At the PBEsol level, Fe substituting for Ti in Ti3NbN4 [Pm-3m] (1 in 12) shows a substitution energy E_sub of 3.92 eV.
At the HSE06 level, S substituting for O (next to 1 Mn) in Sr4RuMnO8 [Cmmm] (1 in 16) (remark: not the ground state; doubtful: it includes the strain energy of another functional's geometry) shows a substitution energy E_sub of 2.13 eV.